At the DFT-HSE06 level, Au incorporated on the Mg sublattice in Mg6SiO8 (Fm-3m) (1/12 substitution) (remark: doubtful: it includes the strain energy of another functional's geometry) shows a ΔE_sub of 8.68 eV.

At the DFT-r2SCAN level, Sc substituting for Ti (8-fold site) in Ti5Sb3 (P63/mcm) (1 in 20) shows a ΔE_sub of -0.02 eV.

According to optB88-vdW, Pd incorporated on the Ru sublattice in RuO2 (P42/mnm) (1/8 substitution) (remark: doubtful: it includes the strain energy of another functional's geometry) has a ΔE_sub of 1.75 eV.

According to DFT-r2SCAN, Hf incorporated on the Zr sublattice in ZrScBa2O6 (Fm-3m) (1/4 substitution) (remark: doubtful) has a ΔE_sub of -0.29 eV.

According to PET-OMAD-S (machine-learned potential), In incorporated on the Ga sublattice (site 3 of 7) in Ga7P4As2Sb (R3m) (1/21 substitution) has a ΔE_sub of 0.40 eV.

At the DFT-r2SCAN level, Cu incorporated on the Ni sublattice (12-fold site) in Ni7Ti5 (P-3m1) (1/21 substitution) shows a ΔE_sub of 0.61 eV.

According to r2SCAN+SOC, Ga incorporated on the Au sublattice in SnAu2In2 (P-3m1) (1/12 substitution) (remark: doubtful: it includes the strain energy of another functional's geometry) has a ΔE_sub of 0.47 eV.

According to r2SCAN+rVV10, Si incorporated on the Ge sublattice in PtMn2Ge (P4/mmm) (1/8 substitution) (remark: doubtful: it includes the strain energy of another functional's geometry) has a ΔE_sub of -0.26 eV.

At the DFT-PBEsol level, P incorporated on the Te sublattice in stannite-type SnHgCu2Te4 (1/16 substitution) shows a ΔE_sub of 0.39 eV.

According to SCAN+rVV10, Cd substituting for Ga (site 7 of 7) in Ga7AlN5As3 (P1) (1 in 14) (remark: doubtful: it includes the strain energy of another functional's geometry) has a ΔE_sub of -0.33 eV.

At the DFT-PBEsol level, P incorporated on the O sublattice (site 1 of 3) in Al3Ga2O8 (C2/m) (1/16 substitution) shows a ΔE_sub of 4.33 eV.

At the DFT-PBEsol level, Sb incorporated on the Si sublattice (site 2 of 2) in Pt4Ti4GeSi3 (I-42m) (1/6 substitution) shows a ΔE_sub of 1.27 eV.